cubic lutetium(III) oxide, neutral Lu vacancy defect (site 2 of 2), in the oxygen-rich limit, using a cell of 40 atoms by DFT-LDA (remark: doubtful: it includes the strain energy of another functional's geometry) -> defect formation energy 4.3 eV
cubic dimagnesium silicide, (111) surface plane, 7.3-Å-thick slab by DFT (PBE) (remark: doubtful: it includes the strain energy of another functional's geometry) -> surface energy 0.6 J/m²